The (0 1 0) facet of Pd-Ni-Sn compound PdNiSn4 (P21/c, No. 14) (7.0 Å thick film) was studied in r²SCAN+rVV10 (remark: doubtful: it includes the strain energy of another functional's geometry), where its surface energy equals 0.81 J/m².